Formula, Symmetry, System, Functional, Average nearest-neighbor distance [angstrom], Separation of the film's two opposite outermost atomic planes [angstrom], Shortest interatomic distance d_min [angstrom]
HfTi2, C2/m, "(010) surface, 9.2 Å film", GGA-PBE, 2.814, 7.453, 2.717
(100)-oriented ZnHg2SeTe2 surface, Imm2, 6.6 Å thick, GGA-PBEsol, 2.609, 5.026, 2.400
(001)-oriented Si2C3 surface, C2/m, 12.7 Å thick, GGA-PBEsol, 1.674, 12.76, 1.363
(100)-oriented marcasite-type nickel diarsenide surface, -, 7.0 Å thick, GGA-PBEsol, 2.276, 6.605, 2.247